Crystal  Symmetry  Case  Theory  WF [eV]
Ge2Pd7Sc  -  (100)-cut slab, about 8 Å thick (on the ordered crystal's own axes)  DFT-r2SCAN  4.6
GeTi2(001) surface  P4/nmm  14.2 Å film  DFT-PBEsol  3.7